Calculated properties

| Crystal | Space group | System | Theory | Result |
|---|---|---|---|---|
| CuZr | Cm | -3% biaxial strain in the (010) plane | revPBE | N(E) within ~0.2 eV of EF 1.023 states/eV per atom |
| MoReS4 | P-6m2, No. 187 | - | PBE | N(E) within ~0.2 eV of EF 0.532 states/eV per atom; spin polarisation near the Fermi level 19.94 %; maximum local spin moment 0.414 Bohr magnetons |
| RuPdNi2Ge4 | Pm, No. 6 | -2.25% biaxial (001) strain at constant perpendicular cell length | r²SCAN | N(E) within ~0.2 eV of EF 0.289 states/eV per atom; E_strained − E_unstrained 18.08 meV per atom; mean in-plane stress σ∥ (positive = tensile) -9.307 GPa |
| Li2PdI6 | I4/mmm | - | PBE | N(E) within ~0.2 eV of EF 0.082 states/eV per atom |